N-for-O substitution in amorphous In-Zn oxide with 5 In to every 1 Zn, oxygen site, original nearest neighbors: Zn 1.90 Å, In 2.09 Å, In 2.22 Å
functional: HSE06 (relaxed in HSE06)
remark: a learned potential made the glass; not checked against measurements, and a related check on crystals missed; the RPA puts such levels lower in energy; one site in one model
transition level below conduction band (+1/-1): -0.23 eV

intermetallic TiPt8 (I4/mmm, No. 139)
functional: RPBE
remark: not checked against measurements
electron-phonon coupling constant λ: 0.345
transport electron-phonon coupling constant λ_tr (along a): 0.365
transport electron-phonon coupling constant λ_tr (along c): 0.375
logarithmic average phonon energy ω_log: 11.7 meV

ZrSiO4 (I4_1/amd, No. 141), H-on-O substitution (H_O)
functional: r²SCAN with HSE06 band edges
remark: the carriers may be the host's own; such peaks were too low in GaN; this method missed its lab check on levels
emission peak if radiative (hole capture at charge -1): 3.30 eV

an isolated pair of neutral B and Y atoms, lowest electronic state found, spin-unrestricted
functional: scalar-relativistic r²SCAN
expectation value of S² (0.4 Å apart): 0.00
expectation value of S² (0.45 Å apart): 0.00
expectation value of S² (0.5 Å apart): 0.00
expectation value of S² (0.6 Å apart): 0.00
expectation value of S² (0.7 Å apart): 0.00
expectation value of S² (0.8 Å apart): 0.00